When Cd on Ga's site next to Fe on Ga's site in wurtzite GaN (space group P63mc) (charge 0, spin 2, about C1 symmetry, nucleus: Ga with 4 N at 1.93 to 1.97 Å, 3.19 Å from the atom with the most spin) is calculated with DD-PBE0 on HSE06 geometries (remark: the isotropic part lacks core polarization), the isotropic ⁶⁹Ga hyperfine coupling a is 13.2 MHz and the axial ⁶⁹Ga hyperfine coupling b (A∥ = a + 2b) is 1.39 MHz.
When Zn on Ga's site next to interstitial H in beta-Ga2O3 (space group C2/m) (charge +1, spin 1/2, on the Ga site with 4 O at a mean 1.84 Å, about C1 symmetry, nucleus: Ga with 4 O at 1.82 to 1.87 Å, 3.25 Å from the atom with the most spin) is calculated with DD-PBE0 on HSE06 geometries (remark: the isotropic part lacks core polarization), the isotropic ⁶⁹Ga hyperfine coupling a is -22.4 MHz and the axial ⁶⁹Ga hyperfine coupling b (A∥ = a + 2b) is 0.52 MHz.